DFT results

Formula; Symmetry; Method; K0 [GPa]
η-Ti3N2; -; DFT-PBEsol; 215
Zr3Rh2PdAlIn2; Amm2; DFT-PBEsol; 143
Cu2V3; I4/mmm, tetragonal; PET-OMat-S (machine-learned potential); 165
ZrMnGe2; P4/nmm; DFT-PBEsol; 135